DFT results

Crystal & Space group & Case & Method & Remark & Energy of substitution [eV] \\
\hline
Cr2Ta2C3 (chromium tantalum carbide) & P-1 & Zr dopant on a Ta site, 1 in every 10 substituted & PET-OMAD-S (machine-learned potential) & - & -0.63 \\
chalcopyrite silver aluminum telluride & - & Gd dopant on an Ag site, 1 in every 10 substituted & DFT-PBEsol & doubtful & 0.22 \\
V4HfTiO10 (vanadium hafnium titanium oxide) & Amm2 & S dopant on an O site (next to 1 Hf and 2 V), 1 in every 30 substituted & DFT-PBEsol & - & 3.62 \\
MoSn3S4Te4 & Cm & Se substituting for Te (4-fold site), 1 in 8 & rMS-RPBEl & doubtful: it includes the strain energy of another functional's geometry & -0.51 \\
Sc9ZrAl2 intermetallic & P4/mmm & Ga dopant on an Al site, 1 in every 4 substituted & r²SCAN+D3(BJ)-ATM+SOC & - & -0.32 \\
W2Ru3Ir3 intermetallic & P-6m2 & Mo dopant on a W site (site 1 of 2), 1 in every 6 substituted & r²SCAN+rVV10 & doubtful: it includes the strain energy of another functional's geometry & 0.02 \\
InGaAl4As6 (indium gallium aluminum arsenide) & Pm & Zn dopant on an Al site (site 2 of 4), 1 in every 16 substituted & DFT-r2SCAN & doubtful & 1.24 \\
niobium monoxide (NbO) & Pm-3m & Ba dopant on a Nb site, 1 in every 12 substituted & DFT-HSE06 & doubtful: it includes the strain energy of another functional's geometry & 4.07 \\
Sr2NiZn3Ga4 intermetallic & C222 & Pb dopant on a Ga site (site 1 of 3), 1 in every 12 substituted & DFT-r2SCAN & - & 0.46 \\
D022 NbPd3 & - & Zn dopant on a Pd site (site 2 of 2), 1 in every 27 substituted & DFT-HSE06 & - & 0.50 \\
Rb2AgFeF6 & Fm-3m & Hg substituting for Ag, 1 in 4 & DFT-PBEsol & not the ground state; doubtful & 0.43 \\
C8Si5Ta3 & Pm & Ga dopant on a Si site (site 4 of 5), 1 in every 10 substituted & optB88-vdW & doubtful: it includes the strain energy of another functional's geometry & 0.31 \\